Computed values

SrAg4 in I4/mmm, (100) surface, 4.3 Å film by hybrid DFT (HSE06) (remark: doubtful: it includes the strain energy of another functional's geometry) => surface energy γ 0.6 J m⁻²
(10-10)-oriented Au1 Cu1 Sn2 surface in P-3m1, 3.7 Å film by DFT-LDA (remark: doubtful: it includes the strain energy of another functional's geometry) => surface energy γ 0.9 J m⁻²
(110)-oriented Cu1 O4 Y2 surface in Cmce, 12.3 Å film by DFT (PBEsol) => surface energy γ 1.6 J m⁻²
(010)-oriented Cu2 Mn1 Zn6 surface in C2/m, 3.8 Å film by DFT (r2SCAN) (remark: not the ground state) => surface energy γ 1.2 J m⁻²
(010)-oriented In2 Mn1 Se6 Zr2 surface in C2/m, 11.3 Å film by DFT (r2SCAN) => surface energy γ 0.6 J m⁻²
(100)-oriented Ag2 Cu7 surface in C2/m, 20.8 Å film by hybrid DFT (HSE06) (remark: doubtful: it includes the strain energy of another functional's geometry) => surface energy γ 1.2 J m⁻²
(010)-oriented Ge1 Ni3 Pd2 Si3 surface in Amm2, 5.4 Å film by PET-OMat-S (machine-learned potential) => surface energy γ 1.5 J m⁻²
(010)-oriented Rh5 Sn1 surface in Cmmm, 11.6 Å film by hybrid DFT (HSE06) (remark: doubtful: it includes the strain energy of another functional's geometry) => surface energy γ 2.5 J m⁻²
(11-20)-oriented Mg1 S2 Sc1 surface in R-3m, 3.6 Å film by WC (remark: doubtful: it includes the strain energy of another functional's geometry) => surface energy γ 1.0 J m⁻²
(010)-oriented Al1 Ga1 La1 Zn2 surface in Imm2, 10.5 Å film by DFT (r2SCAN) => surface energy γ 1.3 J m⁻²
YScO3 (yttrium scandate) in Pnma, (001)-oriented surface, 5.4 Å film by hybrid DFT (HSE06) => surface energy γ 1.5 J m⁻²
(11-20)-oriented Cu1 Ga3 Sc2 surface in P3m1, 8.4 Å film by HISS (remark: doubtful: it includes the strain energy of another functional's geometry) => surface energy γ 1.6 J m⁻²